Computed values

Task: estimate the DFT-PBEsol result for TcCuF6 (R-3) (+1.5% biaxial strain in the (0001) plane).
Answer: mean atomic volume 12.6 Å3/atom

Q: What does MACE-MPA-0 (machine-learned potential) give for Mg5SSeTe3 (R3m) (remark: without LO-TO splitting)?
A: The maximum zone-center phonon frequency (no LO-TO splitting) is 339 1/cm.